Q: What does HSE06 give for the (110) facet of Ta-Mo-Ga compound Ta₂MoGa (space group P4/mmm, No. 123) (9.4 Å thick)?
A: The work function is 5.0 eV.

Q: What does r2SCAN+SOC give for phosphorus substituting for sulfur (site 1 of 3) in a sheet of ordered InGaS₁.₅Te₁.₅ (1 out of 6) (remark: doubtful)?
A: The work function is 5.8 eV.

Q: What does PBEsol give for the (010) surface of Pt3Cu7 (space group C2/m) (5.6 Å film)?
A: The work function is 5.2 eV.

Task: estimate the HSE06 result for the (110) facet of Ta-Nb compound TaNb₁₀ (space group C2/m, No. 12) (9.6 Å thick).
Answer: work function 3.5 eV

Task: estimate the PBEsol result for the (001) surface of Zr2Pd2Au (space group Cmcm) (4.9 Å film).
Answer: work function 4.0 eV

Task: estimate the MS-PBEl result for the (100) facet of nickel tin arsenide Ni₈SnAs₂ (space group P1̄, No. 2) (4.1 Å thick).
Answer: work function 4.5 eV

Task: estimate the HSE06 result for a (101̄0)-oriented slab of Co-Au-Sn compound Co₃AuSn₂ (ca. 11 Å thick, in the ordered crystal's own setting, outermost Sn sites occupied by In) (remark: doubtful).
Answer: work function 4.2 eV

Q: What does HSEsol give for the (001) facet of Nb-Au compound NbAu₄ (space group I4/mmm, No. 139) (10.2 Å thick) (remark: doubtful)?
A: The work function is 5.1 eV.

Task: estimate the HSE06 result for the (100) facet of Ca-Pd-Ga compound Ca₂Pd₂Ga (space group C2/c, No. 15) (19.1 Å thick).
Answer: work function 3.1 eV

Q: What does r2SCAN give for a (110) film of TiAg2Al (about 8 Å thick, with Nb for the outermost Ti)?
A: The work function is 4.4 eV.

Task: estimate the HSE06 result for the (001) surface of TaRh2 (space group Pnma) (4.1 Å film).
Answer: work function 4.3 eV

Task: estimate the PBEsol result for a (112̄0)-oriented Sc₂AsTe surface (space group P6₃/mmc, No. 194) (7.8 Å thick).
Answer: work function 3.9 eV

Q: What does r2SCAN+SOC give for the (100) surface of TaIr5 (space group Cmmm) (7.7 Å film)?
A: The work function is 5.1 eV.

Task: estimate the PBEsol result for a (101̄1)-oriented μ-Ni₇Ta₆ surface (8.2 Å thick).
Answer: work function 4.4 eV

Task: estimate the PBEsol result for a (101̄0)-oriented ZrTaCSn surface (space group P3̄m1, No. 164) (11.4 Å thick).
Answer: work function 3.7 eV

Q: What does HSE06 give for the (100) facet of Co-In compound CoIn₂ (space group Fddd, No. 70) (5.2 Å thick)?
A: The work function is 4.1 eV.

Task: estimate the PBEsol result for the (101̄1) facet of Nb-Cr compound Nb₆Cr₇ (space group R3̄m, No. 166) (4.2 Å thick).
Answer: work function 3.8 eV

Task: estimate the r2SCAN result for the (100) facet of Hf-Ti-Al compound HfTi₂Al₂ (space group P4/mbm, No. 127) (3.7 Å thick).
Answer: work function 4.1 eV

Q: What does LDA give for the (112̄0) facet of Pt-Cu compound PtCu₂ (space group P3̄m1, No. 164) (8.0 Å thick)?
A: The work function is 5.0 eV.

Q: What does r2SCAN give for a nanosheet of tantalum niobium molybdenum sulfide Ta₂NbMo₂S₁₀ (space group Cm, No. 8) (1-layer)?
A: The work function is 6.0 eV.

Task: estimate the r2SCAN+rVV10 result for a sheet of ZrTe2 (space group P63mc) (2 layers) (remark: doubtful: the result may have an error that comes from the set-up or the analysis).
Answer: work function 5.0 eV

Q: What does PBEsol give for a (001)-oriented slab of calcium platinum arsenide Ca₂PtAs₂ (ca. 10 Å thick, in the ordered crystal's own setting, outermost As sites occupied by Sb)?
A: The work function is 4.7 eV.

Q: What does PBEsol give for the (110) surface of LiTaRuSi (space group F-43m) (6.4 Å film)?
A: The work function is 3.7 eV.

Q: What does r2SCAN give for a (001)-oriented ordered Ta₀.₅Nb₀.₅C surface (space group I4₁/amd, No. 141) (4.4 Å thick) (remark: doubtful)?
A: The work function is 3.2 eV.